Calculated properties

Tl3Pb2Br8 in C2/m; r2SCAN+rVV10; theoretical band gap with spin-orbit coupling 0.00 eV
UBrCl₂ in Cmcm; r2SCAN+rVV10; electron density of states mass 1.0 m_e; effective density of conduction states at 300 K 2.7e+19 per cm³; distance to the next conduction band of its spin 0.07 eV; hole mass 44 m_e; hole density of states mass 19 m_e; effective density of valence states at 300 K 2.1e+21 per cm³
Sc₄C in P3̄m1; r2SCAN; magnetic moment 0.28 μB per atom
La2Ir2In in Immm; r2SCAN; plasma frequency 3.27 eV; rms Fermi velocity 3.71 ×10⁵ m/s; resistivity times mean free path 18.4 ×10⁻¹⁶ Ω m²; lowest plasma frequency 2.55 eV; highest plasma frequency 4.22 eV; resistivity times mean free path along best axis 11.7 ×10⁻¹⁶ Ω m²